Simulation summary

Formula & Space group & Functional & Calculated Eg [eV] \\
\hline
SrCaTi2O6 & Fm-3m, no. 225 & PBEsol & 1.90 \\